Relaxed structures from a DFT study of As on Ga's site near the interface of HfO2 on GaAs(110)

They can include metastable forms and reference structures, such as a clean host or a free molecule. Learned potentials proposed many of the starting structures, and made any amorphous part.

A periodic cell (As97Ga95H8Hf78O156, charge -2), relaxed in HSE06:
434
Lattice="11.3358 12.0234 0 -11.3358 12.0234 0 -0.0142 0.5917 27.5038" pbc="T T T"
Ga -3.169 14.332 0.106
Ga 8.182 14.293 0.058
As 7.123 8.343 0.204
As -10.081 12.179 0.292
As 6.817 16.363 0.313
As -4.424 16.468 0.266
As 1.38 4.133 0.431
As 2.845 10.182 0.424
Ga -2.562 10.356 0.416
As 1.264 12.097 0.382
Ga -8.499 14.117 0.416
Ga 8.627 10.211 0.493
Ga 2.799 14.109 0.452
As 1.319 16.094 0.456
Ga 2.686 6.205 0.622
As 1.297 8.237 0.634
Ga -8.689 10.192 0.569
Ga -2.986 6.152 0.707
As -4.025 8.36 0.667
Ga -2.919 18.387 0.654
As 1.294 20.132 0.734
Ga 2.632 18.078 0.806
Ga 5.797 12.212 2.117
As -1.527 2.204 2.151
Ga 5.807 8.249 2.247
Ga -5.475 12.223 2.183
As -1.535 14.231 2.188
Ga 0.015 0.254 2.379
Ga -0.02 4.118 2.413
As 4.319 6.276 2.414
As 4.267 10.22 2.415
As -7.041 10.282 2.378
As -7.019 14.17 2.39
As 4.275 14.152 2.414
Ga 5.623 16.207 2.435
Ga -5.693 16.25 2.362
As -1.376 6.182 2.525
Ga -5.655 8.289 2.521
Ga -0.012 12.283 2.451
Ga -0.06 16.157 2.454
As -1.409 18.205 2.548
As 4.317 18.264 2.518
As -1.38 22.306 2.535
As -1.393 10.276 2.551
Ga -0.063 8.262 2.656
Ga -0.099 20.254 2.706
As -4.261 12.225 4.347
As 7.058 12.2 4.286
Ga -2.835 14.222 4.295
Ga 8.509 14.194 4.259
As 1.466 4.18 4.374
Ga 2.88 6.205 4.413
As 7.07 8.235 4.397
Ga -8.477 10.272 4.406
Ga 2.818 10.253 4.435
As -9.911 12.268 4.417
Ga -8.41 14.206 4.416
Ga 2.898 14.208 4.444
As -4.274 16.216 4.39
As 1.449 16.207 4.4
As 7.085 16.198 4.412
Ga -2.844 6.185 4.491
As -4.233 8.218 4.503
As 1.457 8.208 4.534
Ga -2.854 10.247 4.506
Ga 8.494 10.229 4.474
As 1.411 12.264 4.457
Ga -2.879 18.229 4.485
Ga 2.847 18.24 4.491
As 1.463 20.263 4.557
As -1.418 2.197 6.309
Ga 5.691 12.218 6.332
As -1.423 14.236 6.337
Ga 0.018 0.208 6.442
Ga 0.035 4.185 6.37
As 4.277 6.207 6.44
Ga 5.683 8.222 6.409
As -7.083 10.23 6.43
As 4.255 10.227 6.418
Ga -5.65 12.22 6.37
Ga -5.65 16.216 6.425
Ga 0.02 16.227 6.392
Ga 5.693 16.216 6.442
As -1.399 6.19 6.463
Ga -5.665 8.223 6.483
Ga 0.011 8.204 6.517
As -1.394 10.217 6.484
Ga 0.001 12.24 6.475
As -7.065 14.216 6.46
As 4.276 14.215 6.462
As -1.412 18.231 6.453
As 4.278 18.225 6.487
Ga 0.01 20.24 6.528
As -1.4 22.248 6.472
As 7.112 12.202 8.338
Ga 8.519 14.22 8.337
As 1.46 4.203 8.364
As 7.092 8.223 8.429
Ga -8.498 10.227 8.449
Ga 2.838 10.23 8.437
As -4.222 12.203 8.364
Ga -2.826 14.228 8.357
As -4.252 16.225 8.445
As 1.457 16.23 8.376
Ga -2.824 6.199 8.464
Ga 2.875 6.206 8.464
As -4.239 8.218 8.477
As 1.449 8.2 8.497
Ga -2.792 10.204 8.504
Ga 8.545 10.205 8.49
As -9.928 12.219 8.483
As 1.407 12.223 8.498
Ga -8.487 14.202 8.464
Ga 2.848 14.207 8.465
As 7.091 16.217 8.454
Ga -2.826 18.231 8.455
Ga 2.869 18.231 8.501
As 1.444 20.224 8.513
As -1.351 2.217 10.315
Ga -5.658 12.201 10.347
Ga 5.679 12.205 10.326
As -1.358 14.243 10.333
Ga 0.073 4.212 10.358
Ga 5.654 8.247 10.421
Ga -5.705 16.212 10.443
Ga 0.067 16.237 10.366
As -1.404 18.211 10.449
As -1.397 6.186 10.454
As 4.262 6.223 10.498
Ga -5.683 8.247 10.466
Ga 0.062 8.157 10.528
As -7.136 10.23 10.477
As -1.336 10.175 10.511
As 4.203 10.233 10.457
Ga -11.307 12.218 10.545
As -7.097 14.189 10.483
As 4.24 14.191 10.479
Ga 5.632 16.213 10.45
As 4.261 18.246 10.529
Ga 0.057 20.181 10.538
As -1.34 22.198 10.506
Ga 0.026 12.223 10.561
As -4.046 12.195 12.203
As 7.293 12.199 12.181
Ga 8.516 14.312 12.243
As 1.534 4.18 12.322
Ga -2.83 14.312 12.26
As 1.526 16.202 12.328
Ga -2.94 6.217 12.37
As 7.028 8.236 12.425
As -4.311 16.221 12.447
As 7.037 16.22 12.444
Ga -2.95 18.24 12.357
As -4.3 8.237 12.464
Ga -2.754 10.131 12.511
Ga 8.571 10.129 12.5
Ga -8.593 10.219 12.512
Ga 2.75 10.225 12.495
Ga 2.98 6.155 12.636
As 1.46 8.128 12.569
Ga -8.424 14.158 12.591
Ga 2.911 14.158 12.585
As 1.447 20.15 12.585
As -9.976 12.238 12.651
As 1.361 12.24 12.662
Ga 2.969 18.176 12.661
Ga -5.633 12.111 13.948
Ga 5.718 12.115 13.938
As -1.303 2.353 14.192
Ga 0.014 4.509 14.159
As -1.312 14.366 14.212
Ga -0.007 16.525 14.154
As -1.66 6.238 14.422
Ga -0.151 8.197 14.431
As -7.153 10.243 14.413
As 4.196 10.241 14.385
As -1.675 18.262 14.411
Ga -0.17 20.214 14.443
Ga -5.685 8.242 14.517
Ga 5.657 8.242 14.486
Ga 5.698 16.174 14.54
Ga 11.115 12.235 14.65
As -6.984 14.084 14.571
As 4.352 14.081 14.557
Ga -5.644 16.188 14.552
As 4.292 6.194 14.737
As -1.536 10.197 14.692
Ga -0.206 12.237 14.68
As -1.559 22.226 14.695
As 4.302 18.202 14.752
H -2.36 14.456 15.299
H 8.983 14.464 15.277
O 1.19 5.095 15.414
O 1.177 17.086 15.414
O -4.812 11.702 15.599
O 6.542 11.718 15.583
H 6.656 8.431 15.671
H -4.723 8.453 15.734
O 7.008 16.13 15.979
O -4.329 16.151 15.986
O 0.419 8.031 16.313
O 0.395 20.014 16.312
O 0.072 0.702 16.522
Hf -6.963 11.942 16.645
Hf 4.382 11.923 16.615
O 0.095 12.737 16.553
Hf -3.009 5.575 16.756
Hf 1.605 6.278 16.829
Hf -3.02 17.645 16.757
Hf 1.564 18.266 16.835
O -2.662 7.901 17.23
O -2.698 19.952 17.227
O -2.276 3.789 17.331
O -2.287 15.828 17.334
Hf -1.071 9.058 17.358
Hf -4.089 11.604 17.393
Hf 7.256 11.595 17.39
Hf -1.074 21.118 17.358
O -4.805 6.279 17.458
O -8.542 10.757 17.489
O 2.769 10.758 17.51
O -8.266 13.214 17.489
O -5.464 13.21 17.485
O 3.081 13.212 17.478
O 5.827 13.189 17.472
O -4.81 18.332 17.462
O 5.39 10.446 17.631
O 8.461 13.334 17.639
Hf 6.898 14.861 17.645
O 3.244 19.493 17.635
Hf -0.987 2.244 17.709
O 2.903 4.924 17.724
O 3.269 7.519 17.665
O -2.791 13.326 17.739
Hf -0.947 14.351 17.726
Hf -4.412 14.89 17.659
O 2.871 16.922 17.736
O -5.927 10.506 17.757
O -2.331 10.657 17.841
O -6.247 15.793 17.894
O 5.062 15.796 17.869
O 0.259 5.574 18.034
O 8.989 10.656 17.97
O 0.222 17.52 18.03
Hf 4.628 17.937 18.033
Hf 4.646 5.945 18.065
Hf -10.07 12.129 18.09
Hf 1.322 12.188 18.104
O 1.035 2.395 18.253
O 1.085 14.453 18.253
Hf -8.155 15.035 18.406
Hf 3.198 15.023 18.418
Hf -7.593 9.286 18.483
Hf 3.787 9.338 18.524
O 0.244 22.303 18.538
O -2.613 5.954 18.742
O 0.129 10.376 18.669
O -2.609 17.988 18.725
Hf -3.904 7.576 18.919
Hf -3.892 19.638 18.938
O -0.734 19.935 19.041
O -0.682 7.935 19.083
O 10.739 12.831 19.148
O -6.056 7.76 19.231
O 5.301 7.786 19.241
O -0.501 12.905 19.185
O -4.085 11.79 19.5
O 7.108 11.813 19.478
Hf -0.777 5.899 19.639
Hf -2.022 11.678 19.636
Hf -0.786 17.943 19.626
O -0.925 3.46 19.675
O -4.167 15.223 19.696
O 7.112 15.258 19.664
O -0.91 15.405 19.696
O 2.268 9.161 19.94
O -3.652 9.283 19.887
Hf 9.172 11.642 19.852
O 2.243 21.053 19.885
O 7.678 9.284 20.002
O -9.428 12.657 20.013
O 1.989 12.703 20.048
O -6.392 17.249 20.01
O 4.858 17.264 20.014
O 2.216 3.713 20.059
O 4.426 10.7 20.109
O 4.407 14.088 20.068
O -7.001 14.167 20.056
O 2.268 15.714 20.1
O -7.088 10.377 20.213
Hf 0.224 9.14 20.374
Hf 0.238 21.092 20.356
Hf 0.664 2.351 20.472
Hf 0.745 14.358 20.514
Hf -5.041 10.489 20.68
O -4.094 6.842 20.815
O -4.09 18.739 20.753
Hf -2.598 3.429 20.916
Hf 6.381 10.574 20.854
O 8.958 13.402 20.91
O 0.645 6.344 21.045
O -2.42 13.248 21.015
Hf -2.54 15.37 20.965
Hf -5.814 15.476 20.995
Hf 5.487 15.476 21.045
O 0.69 18.418 20.991
O -0.971 22.534 21.028
O -1.177 10.548 21.072
Hf 3.71 12.427 21.117
O -1.951 5.305 21.222
Hf 5.286 6.843 21.246
Hf -7.85 12.612 21.244
O -1.894 17.259 21.212
Hf 5.256 18.846 21.245
O 3.29 6.973 21.315
O 3.303 19.08 21.519
Hf 2.252 5.127 21.555
O -5.907 12.101 21.639
Hf 2.254 17.173 21.582
O -1.307 8.018 21.727
O -1.244 20.049 21.691
O 5.301 8.881 21.831
Hf -8.187 9.159 21.77
O -6.023 8.844 21.894
Hf 3.065 8.997 21.925
O 8.144 11.21 21.857
O 0.043 1.284 22.118
O 0.862 3.67 22.113
O 0.904 15.685 22.134
O -4.094 16.299 22.137
O 7.166 16.403 22.087
O 0.078 13.351 22.21
O 1.19 20.901 22.243
O 1.098 8.807 22.263
O 5.462 11.777 22.317
O 4.006 16.234 22.269
O -7.255 16.276 22.269
O -3.725 10.904 22.37
O 2.833 10.961 22.357
Hf -3.148 18.249 22.538
Hf -3.212 6.261 22.574
O -8.271 11.056 22.581
O -8.465 13.864 22.584
O 3.185 13.487 22.732
O -5.447 14.336 22.742
O 5.852 14.427 22.744
Hf -2.156 21.614 22.734
Hf -2.106 9.548 22.759
O -2.133 2.976 22.861
Hf -1.759 12.853 22.925
Hf 9.487 12.882 22.872
O -1.976 14.994 22.926
Hf 0.143 7.171 23.105
Hf 0.168 19.292 23.073
O -3.574 20.177 23.065
O -5.488 6.53 23.18
O -5.455 18.537 23.161
O 1.764 5.915 23.362
O -3.575 8.283 23.387
Hf -5.125 12.281 23.44
O 1.698 17.902 23.379
O -1.449 6.039 23.592
O -1.371 18.073 23.638
Hf 0.848 2.405 23.761
O 3.616 8.411 23.767
O -1.185 11.098 23.76
O -1.258 23.163 23.777
Hf -5.539 8.646 23.942
Hf 5.872 8.724 23.885
Hf 0.564 14.635 23.901
O -7.788 8.819 23.969
Hf 4.186 15.006 24.016
Hf -7.172 15.07 23.991
Hf -3.773 15.22 24.034
Hf 7.481 15.195 23.969
O -3.485 13.175 24.08
O 7.788 13.158 24.109
O -0.948 8.667 24.244
O 7.161 10.255 24.182
Hf 3.052 11.828 24.157
Hf 6.179 11.97 24.215
O -1.1 20.624 24.196
O -5.81 10.602 24.314
O -3.587 5.302 24.474
O -6.782 12.985 24.526
O -3.569 17.38 24.472
O -0.727 1.434 24.626
Hf -7.982 11.412 24.568
O -9.666 12.472 24.665
O 1.487 12.877 24.699
O 2.28 15.349 24.65
O 2.358 3.237 24.81
O 0.114 4.159 24.849
O 4.626 10.442 24.809
O 4.538 13.057 24.83
O -0.859 13.378 24.772
O 3.966 17.069 24.816
O 3.95 5.054 24.851
O -5.453 15.61 25.003
O 0.045 16.326 25.034
O 5.869 15.567 25.079
Hf -5.59 17.763 25.148
O 1.744 10.359 25.151
Hf 5.783 17.697 25.211
O 0.89 19.327 25.178
Hf 1.948 5.302 25.27
O 0.438 6.873 25.27
Hf 2 17.323 25.29
O 0.968 21.92 25.329
Hf -1.537 5.09 25.355
Hf 0.015 11.628 25.368
Hf -1.672 17.227 25.436
Hf -0.088 23.71 25.375
O 5.487 7.681 25.512
O -5.628 7.619 25.587
Hf 3.317 8.922 25.73
Hf 2.539 20.588 25.681
O -2.555 3.408 25.805
O -2.587 15.443 25.804
Hf -0.667 8.313 26.147
Hf -0.609 20.641 26.09
O 2.896 6.991 26.221
O -7.927 10.345 26.32
O 3.105 18.819 26.438
O -1.848 6.767 26.614
O -1.201 10.339 26.56
O -1.618 18.888 26.602
O -1.304 22.483 26.614
H 3.767 14.732 26.737
H -7.455 14.68 26.761
H -4.942 8.886 26.978
H 4.212 8.93 27.392
As -4.264 12.72 27.491
As 7.064 12.687 27.46

A periodic cell (As97Ga95H8Hf78O156, charge -3, net moment 1 μB), relaxed in HSE06:
434
Lattice="11.3358 12.0234 0 -11.3358 12.0234 0 -0.0142 0.5917 27.5038" pbc="T T T"
Ga -3.165 14.326 0.12
Ga 8.187 14.296 0.057
As 7.141 8.345 0.195
As 3.106 10.473 0.309
As -10.087 12.153 0.297
As 6.791 16.345 0.328
As -4.419 16.463 0.269
As 1.354 4.031 0.412
Ga -2.56 10.352 0.41
As 1.311 12.146 0.366
Ga -8.495 14.07 0.416
Ga 2.791 14.154 0.443
As 1.216 8.15 0.489
Ga 8.632 10.216 0.501
As 1.312 16.134 0.464
Ga 2.544 6.152 0.61
Ga -8.688 10.182 0.577
Ga -3.013 6.123 0.734
As -4.024 8.352 0.677
Ga -2.918 18.386 0.658
As 1.294 20.134 0.74
Ga 2.637 18.093 0.815
Ga 5.834 12.234 2.147
As -1.53 2.204 2.163
Ga 5.766 8.264 2.202
Ga -5.471 12.226 2.186
As -1.522 14.223 2.185
Ga -5.716 16.272 2.349
Ga 0.011 0.254 2.384
Ga -0.028 4.12 2.409
As 4.267 6.282 2.353
As -7.038 10.283 2.383
As 4.313 10.287 2.389
Ga 0.017 12.273 2.426
As -7.015 14.169 2.39
As 4.272 14.155 2.413
Ga 5.611 16.202 2.45
As -1.383 6.183 2.532
Ga -5.647 8.293 2.53
Ga -0.03 8.253 2.54
As -1.372 10.27 2.533
Ga -0.064 16.16 2.458
As 4.322 18.271 2.527
As -1.378 22.305 2.546
As -1.411 18.206 2.556
Ga -0.1 20.252 2.712
As -4.25 12.221 4.345
As 7.087 12.225 4.311
Ga -2.835 14.226 4.283
Ga 8.526 14.208 4.279
As 1.471 4.189 4.367
Ga 2.883 6.221 4.385
As 7.048 8.236 4.368
Ga -8.476 10.275 4.407
Ga 2.831 10.256 4.389
As -9.908 12.272 4.419
Ga -8.41 14.214 4.412
Ga 2.901 14.207 4.44
As -4.282 16.221 4.377
As 1.452 16.209 4.402
As 7.084 16.199 4.422
Ga -2.839 6.178 4.491
As -4.22 8.22 4.507
As 1.454 8.219 4.471
Ga -2.833 10.246 4.487
Ga 8.483 10.225 4.474
As 1.416 12.263 4.451
Ga -2.893 18.239 4.482
Ga 2.848 18.243 4.494
As 1.465 20.265 4.562
As -1.402 2.21 6.322
Ga 5.694 12.221 6.333
As -1.423 14.24 6.33
Ga 0.019 0.21 6.441
Ga 0.05 4.197 6.368
As 4.276 6.213 6.423
Ga 5.683 8.228 6.393
As -7.078 10.232 6.431
As 4.253 10.231 6.396
Ga -5.643 12.222 6.365
Ga -5.65 16.223 6.416
Ga 0.018 16.232 6.389
Ga 5.693 16.216 6.446
As -1.417 18.236 6.45
As -1.389 6.198 6.461
Ga -5.657 8.226 6.481
Ga 0.027 8.211 6.474
As -1.387 10.219 6.475
Ga 0.005 12.243 6.464
As -7.06 14.218 6.457
As 4.275 14.217 6.463
As 4.282 18.229 6.489
Ga 0.009 20.243 6.53
As -1.402 22.249 6.471
As 7.115 12.207 8.342
Ga 8.524 14.224 8.339
As 1.471 4.208 8.364
As 7.091 8.228 8.42
Ga -8.494 10.229 8.449
Ga 2.843 10.234 8.42
As -4.217 12.205 8.363
Ga -2.823 14.232 8.352
As -4.251 16.229 8.44
As 1.457 16.235 8.376
Ga -2.813 6.204 8.461
Ga 2.883 6.213 8.451
As -4.233 8.221 8.478
As 1.452 8.204 8.473
Ga -2.784 10.206 8.495
Ga 8.547 10.208 8.489
As -9.924 12.221 8.484
As 1.409 12.227 8.493
Ga -8.481 14.204 8.46
Ga 2.849 14.21 8.464
As 7.097 16.223 8.456
Ga -2.826 18.236 8.452
Ga 2.873 18.234 8.501
As 1.446 20.227 8.515
As -1.346 2.22 10.318
Ga -5.652 12.203 10.346
Ga 5.682 12.208 10.327
As -1.356 14.247 10.331
Ga 0.081 4.214 10.356
Ga 5.658 8.253 10.414
As 4.204 10.237 10.448
Ga -5.702 16.216 10.44
Ga 0.069 16.242 10.365
As -1.403 18.215 10.449
As -1.39 6.19 10.453
As 4.267 6.229 10.49
Ga -5.677 8.249 10.465
Ga 0.07 8.162 10.512
As -7.131 10.232 10.478
As -1.331 10.178 10.506
Ga -11.302 12.221 10.546
As -7.092 14.19 10.482
As 4.242 14.196 10.479
Ga 5.638 16.216 10.45
As 4.265 18.249 10.53
Ga 0.06 20.184 10.54
As -1.338 22.201 10.508
Ga 0.031 12.227 10.557
As -4.041 12.197 12.206
As 7.295 12.203 12.186
Ga 8.522 14.314 12.246
As 1.541 4.184 12.321
Ga -2.827 14.316 12.259
As 1.527 16.205 12.329
Ga -2.932 6.219 12.37
As 7.03 8.24 12.42
As -4.311 16.225 12.449
As 7.042 16.223 12.445
Ga -2.949 18.244 12.358
As -4.293 8.239 12.464
Ga -2.747 10.134 12.509
Ga 8.574 10.132 12.503
Ga -8.588 10.221 12.514
Ga 2.755 10.229 12.489
Ga 2.986 6.161 12.629
As 1.462 8.131 12.56
Ga -8.417 14.16 12.591
Ga 2.915 14.161 12.585
As 1.45 20.153 12.589
As -9.971 12.239 12.653
As 1.364 12.243 12.661
Ga 2.973 18.179 12.662
Ga 5.722 12.119 13.943
Ga -5.626 12.113 13.955
As -1.296 2.355 14.194
Ga 0.022 4.512 14.159
As -1.31 14.368 14.213
Ga -0.007 16.528 14.156
As -1.653 6.239 14.423
Ga -0.144 8.199 14.43
As -7.147 10.245 14.414
As 4.197 10.244 14.383
As -1.677 18.262 14.414
Ga -0.169 20.213 14.448
Ga -5.68 8.243 14.517
Ga 5.659 8.244 14.482
Ga 5.702 16.173 14.54
As -6.98 14.086 14.574
As 4.353 14.083 14.559
Ga -5.643 16.194 14.558
As 4.29 6.2 14.733
As -1.53 10.199 14.691
Ga -0.201 12.239 14.684
Ga 11.12 12.235 14.653
As -1.556 22.227 14.699
As 4.308 18.202 14.751
H -2.358 14.46 15.299
H 8.992 14.467 15.28
O 1.199 5.101 15.412
O 1.176 17.088 15.418
O -4.807 11.703 15.605
O 6.546 11.72 15.586
H 6.663 8.43 15.664
H -4.719 8.454 15.734
O 7.012 16.125 15.977
O -4.332 16.156 15.995
O 0.424 8.033 16.312
O 0.394 20.011 16.316
O 0.078 0.699 16.524
Hf 4.383 11.916 16.622
O 0.097 12.735 16.556
Hf -6.958 11.94 16.652
Hf -3.006 5.571 16.754
Hf 1.61 6.278 16.834
Hf -3.023 17.65 16.767
Hf 1.561 18.262 16.844
O -2.659 7.913 17.229
O -2.699 19.945 17.233
O -2.275 3.786 17.332
O -2.284 15.831 17.337
O -4.804 6.279 17.449
Hf -1.064 9.062 17.362
Hf -4.082 11.608 17.401
Hf 7.257 11.59 17.396
Hf -1.073 21.112 17.367
O -8.54 10.753 17.49
O 2.775 10.755 17.521
O -8.262 13.211 17.495
O -5.462 13.212 17.49
O 3.08 13.211 17.478
O 5.826 13.183 17.479
O -4.814 18.335 17.476
O 5.396 10.438 17.627
O 8.462 13.331 17.636
Hf 6.898 14.856 17.644
O 3.24 19.49 17.636
Hf -0.986 2.241 17.717
O 2.908 4.921 17.723
O 3.268 7.517 17.687
O -2.795 13.332 17.738
Hf -0.949 14.349 17.735
Hf -4.41 14.892 17.669
O 2.871 16.919 17.737
O -5.925 10.506 17.76
O -2.318 10.667 17.847
O -6.244 15.797 17.911
O 5.062 15.793 17.861
O 0.26 5.568 18.028
O 8.987 10.646 17.973
O 0.22 17.518 18.039
Hf 4.629 17.934 18.028
Hf 4.646 5.945 18.087
Hf -10.068 12.124 18.094
Hf 1.323 12.185 18.11
O 1.039 2.39 18.256
O 1.083 14.449 18.259
Hf -8.152 15.033 18.414
Hf 3.199 15.019 18.424
Hf -7.594 9.282 18.488
Hf 3.792 9.341 18.55
O 0.245 22.296 18.541
O -2.609 5.96 18.731
O 0.148 10.367 18.67
O -2.611 17.985 18.734
Hf -3.906 7.578 18.911
Hf -3.89 19.639 18.953
O -0.671 7.932 19.081
O 10.742 12.82 19.147
O -0.742 19.931 19.051
O -6.058 7.76 19.224
O -0.505 12.896 19.188
O 5.306 7.797 19.255
O -4.084 11.789 19.505
O 7.115 11.804 19.482
Hf -0.773 5.899 19.637
Hf -0.789 17.937 19.637
O -0.922 3.448 19.672
Hf -2.023 11.67 19.657
O -4.165 15.22 19.706
O 7.111 15.252 19.66
O -0.913 15.398 19.702
O -3.648 9.287 19.872
Hf 9.175 11.632 19.859
O 2.241 21.053 19.89
O 2.286 9.17 19.971
O 7.681 9.279 20.024
O -9.423 12.654 20.015
O -6.399 17.258 20.029
O 4.867 17.264 20.004
O 2.218 3.716 20.061
O 4.451 10.73 20.094
O 1.99 12.702 20.051
O 4.405 14.093 20.065
O -6.997 14.168 20.063
O 2.264 15.717 20.102
O -7.085 10.372 20.215
Hf 0.239 9.132 20.377
Hf 0.234 21.083 20.37
Hf 0.668 2.347 20.477
Hf 0.747 14.355 20.521
Hf -5.037 10.48 20.686
O -4.097 6.848 20.806
O -4.091 18.731 20.762
Hf -2.599 3.421 20.915
Hf 6.379 10.577 20.869
O 8.961 13.395 20.906
O 0.649 6.336 21.043
O -2.418 13.239 21.029
Hf -2.539 15.361 20.98
Hf -5.814 15.479 21.008
Hf 5.488 15.476 21.046
O 0.687 18.422 20.995
O -0.97 22.526 21.035
O -1.166 10.532 21.076
Hf 3.714 12.426 21.123
O -1.96 5.299 21.198
Hf -7.844 12.607 21.245
O -1.895 17.251 21.221
Hf 5.254 18.84 21.244
Hf 5.287 6.862 21.263
O 3.291 6.972 21.346
O 3.302 19.077 21.516
Hf 2.254 5.122 21.569
O -5.902 12.092 21.64
Hf 2.249 17.171 21.589
O -1.317 7.998 21.73
O -1.252 20.044 21.707
Hf -8.187 9.154 21.774
O -6.02 8.839 21.893
O 5.283 8.89 21.858
O 8.151 11.215 21.863
Hf 3.046 8.977 21.994
O 0.041 1.277 22.115
O 0.869 3.662 22.115
O 0.901 15.684 22.137
O -4.092 16.291 22.146
O 7.169 16.405 22.079
O 0.078 13.35 22.212
O 1.079 8.797 22.275
O 5.474 11.791 22.319
O 4.009 16.245 22.262
O -7.261 16.26 22.281
O 1.191 20.894 22.25
O -3.716 10.892 22.371
O 2.85 10.96 22.365
Hf -3.218 6.257 22.564
O -8.268 11.05 22.58
O -8.464 13.851 22.586
Hf -3.152 18.243 22.551
O 3.192 13.496 22.73
O -5.444 14.327 22.744
O 5.857 14.438 22.742
Hf -2.085 9.534 22.775
Hf -2.179 21.606 22.754
O -2.135 2.969 22.856
Hf -1.751 12.843 22.944
Hf 9.484 12.873 22.875
O -1.973 14.988 22.938
Hf 0.127 7.151 23.119
Hf 0.162 19.291 23.086
O -3.59 20.163 23.079
O -5.485 6.531 23.175
O -5.471 18.523 23.169
O 1.762 5.921 23.376
O -3.564 8.278 23.401
Hf -5.12 12.273 23.442
O 1.695 17.903 23.385
O -1.456 5.996 23.551
O -1.372 18.065 23.646
Hf 0.852 2.388 23.763
O 3.595 8.426 23.828
O -1.167 11.089 23.766
O -1.263 23.153 23.782
Hf -5.531 8.638 23.943
Hf 5.848 8.731 23.929
Hf 0.565 14.631 23.909
O -7.787 8.819 23.971
Hf 4.192 15.01 24.016
Hf -7.169 15.058 24.003
Hf -3.769 15.211 24.047
Hf 7.49 15.197 23.977
O -3.482 13.164 24.088
O 7.79 13.159 24.114
O -0.91 8.65 24.243
O 7.179 10.249 24.174
Hf 3.065 11.836 24.171
Hf 6.183 11.962 24.226
O -1.108 20.617 24.209
O -5.804 10.594 24.314
O -3.589 5.302 24.469
O -6.778 12.972 24.526
O -3.568 17.368 24.478
O -0.726 1.419 24.624
Hf -7.978 11.4 24.569
O 2.284 15.356 24.643
O -9.663 12.456 24.668
O 1.488 12.887 24.688
O 2.364 3.213 24.819
O 0.118 4.113 24.822
O 4.653 10.446 24.796
O 4.552 13.072 24.828
O -0.855 13.368 24.779
O 3.973 17.076 24.812
O 3.946 5.035 24.871
O -5.45 15.59 25.013
O 0.049 16.321 25.046
O 1.764 10.405 25.149
O 5.874 15.567 25.081
Hf -5.592 17.75 25.156
Hf 5.792 17.692 25.221
O 0.89 19.323 25.186
Hf -1.51 5.092 25.337
Hf 1.933 5.276 25.279
O 0.316 6.746 25.293
Hf 2.005 17.321 25.297
O 0.966 21.91 25.331
Hf 0.033 11.614 25.387
Hf -1.67 17.218 25.445
Hf -0.088 23.699 25.378
O 5.516 7.654 25.538
O -5.622 7.617 25.587
Hf 2.54 20.584 25.686
O -2.548 3.415 25.81
Hf 3.255 8.939 25.815
O -2.583 15.434 25.812
Hf -0.61 20.635 26.102
O 2.849 6.986 26.202
Hf -0.743 8.26 26.184
O -7.925 10.339 26.324
O 3.114 18.82 26.442
O -1.231 10.33 26.548
O -1.935 6.72 26.619
O -1.613 18.879 26.609
O -1.3 22.478 26.621
H 3.774 14.818 26.74
H -7.446 14.617 26.765
H -4.95 8.879 26.994
H 4.277 9.02 27.372
As -4.267 12.718 27.495
As 7.075 12.693 27.471
